Computed values

## Li2UBa2S5 (space group C2/m)
r2SCAN meta-GGA results
net magnetic moment: 0.20 μB/atom

## MoP2 (space group Cmc21), ε_[100] = -0.75%, uniaxial
DFT (PBEsol) results
density of states within about 0.2 eV of the Fermi level: 0.161 states/eV per atom
energy relative to the unstrained cell: 0.728 meV/atom
uniaxial stress, positive in tension: -2.172 GPa

## ScF3 (space group P63/mmc), constrained to the YF3 lattice
HSE06 hybrid DFT results
calculated band gap: 6.31 eV

## Xe (space group Fmmm)
evGW0@r2SCAN results
calculated band gap: 10.19 eV
lab value: Xe (solid, Fm-3m): band gap 9.28 eV (exciton absorption spectrum)

## Zn2RbCsSbP (space group P-3m1)
PET-OMat-S (machine-learned potential) results
elastic constant C44: 10.69 GPa
Poisson's ratio (Hill average): 0.229
longitudinal speed of sound in a polycrystal: 3.418 km/s
transverse speed of sound in a polycrystal: 2.025 km/s
elastic Debye temperature: 209.5 K

## Ga2Te2ClBr (space group Cm), constrained to the Al2Te2ClBr lattice
HSE06+D3 results
mean electron effective mass: 0.36 m_e

## NiZr4Si4 (space group C2/m)
SCAN results
density of states within about 0.2 eV of the Fermi level: 0.530 states/eV per atom

## AlGaTe2 (space group Cm), -3% biaxial strain in the (001) plane
rVV10 results
remark: doubtful
mean electron effective mass: 0.25 m_e

## PdCoMn2 (space group P4/mmm)
PET-OMat-S (machine-learned potential) results
remark: without LO-TO splitting
highest zone-center phonon frequency: 261 cm-1

## ZnPd4La (space group Cmmm)
r2SCAN meta-GGA results
volume: 18.1 Å³/atom

## Ge3As2Sb (space group C2/m), +3% biaxial strain in the (001) plane
PBEsol+D3 results
remark: doubtful: it relaxed to a cell whose proportions differ from the given one's by over 8%
energy relative to the unstrained cell: 16.43 meV/atom
mean in-plane stress, positive in tension: 3.339 GPa

## AlLaF6 (space group Fm-3m), ε_[110] = +1%, uniaxial
DD-RSH-CAM results
calculated smallest direct gap: 14.09 eV